Calculated properties

| compound | symmetry | case | theory | remark | result |
|---|---|---|---|---|---|
| intermetallic YHf4Co5(101) slab | No. 123 | film thickness 9.2 Å | HSE12s | - | density of states within about 0.2 eV of the Fermi level 0.433 states/eV per atom; spin polarisation near the Fermi level 11.44 %; largest spin moment on one atom 1.861 μB |
| strontium magnesium iridium antimonide Sr2MgIr3Sb4 | No. 21 | - | r2SCAN+rVV10 | - | density of states within about 0.4 eV of the Fermi level 0.478 states/eV per atom |
| barium iridium oxide Ba2IrO6 | No. 225 | - | SevenNet-l3i5 (machine-learned potential) | - | shear modulus (Hill average) 16.27 GPa; Young's modulus (Hill average) 43.88 GPa; elastic constant C11 63.49 GPa; elastic constant C12 40.60 GPa; elastic constant C44 20.60 GPa; Poisson's ratio (Hill average) 0.348 |
| intermetallic CoAu5 | - | slab model of the (101) surface, t_film ≈ 11 Å, surface ∥ parent {331}_cubic | DFT-r2SCAN | - | net magnetic moment 0.35 μB/atom |
| titanium chloride TiCl3 | - | free-standing 2D crystal | DFT-PBEsol | - | work function 5.13 eV |
| GeP | No. 166 | free-standing 2D crystal, 4L | MS1 | - | ionization energy 5.03 eV |
| IrPt4Ni5 | P4/mmm | - | DFT-HSE06 | - | density of states within about 0.4 eV of the Fermi level 0.406 states/eV per atom; spin polarisation near the Fermi level -34.11 %; largest spin moment on one atom 1.311 μB |
| full-Heusler TiRu2Ge(110) slab | - | film thickness 8.5 Å | r2SCAN+SOC | - | density of states within about 0.2 eV of the Fermi level 0.474 states/eV per atom |
| intermetallic WPt5 | No. 65 | - | DFT-r2SCAN | - | formation energy -0.20 eV/atom |
| barium iridium palladium oxide BaIrPdO6 | No. 149 | neutral H(i) defect, 27-atom cell, μ_i = μ_i(pure element) | AM05 | doubtful: it includes the strain energy of another functional's geometry | formation energy -1.13 eV |
| Mg4Rh7As6 | Im-3m | Zn substituting for Mg, 1 in 8 | DFT (LDA) | - | density of states within about 0.4 eV of the Fermi level 0.366 states/eV per atom |
| hafnium zirconium vanadium sulfide HfZrVS6 | No. 149 | free-standing 2D crystal, 1 layer thick | HISS | doubtful: the cells may be in different spin or electronic states, so their differences needn't come from the stated change | calculated band gap 1.24 eV |
| intermetallic AgCu2(11-20) slab | No. 151 | film thickness 8.4 Å | r2SCAN+SOC | - | work function 4.39 eV |
| intermetallic Fe4CoGa(110) slab | No. 123 | film thickness 8.1 Å | DFT-HSE06 | - | calculated band gap 0.00 eV |
| Tl2S2Te(110) slab | No. 36 | film thickness 17.8 Å | DFT-r2SCAN | - | ionization energy 4.55 eV |
| intermetallic RuRh4Ni | No. 6 | - | PBEsol+DMFT | - | largest lasting moment of a d shell in the paramagnet 0.243 μB; largest instantaneous moment of a d shell 1.629 μB; mass enhancement of the quasiparticles 1.389 |